First-principles data

gaseous AlH2(vinyl) (name: dihydrido(vinyl)aluminium) was studied in binary-encounter-Bethe (BEB) theory on G0W0 levels//ωB97X-D3(BJ) (remark: not checked against measurements), where its electron kinetic energy at the ionisation cross-section peak (E_peak) equals 64 eV.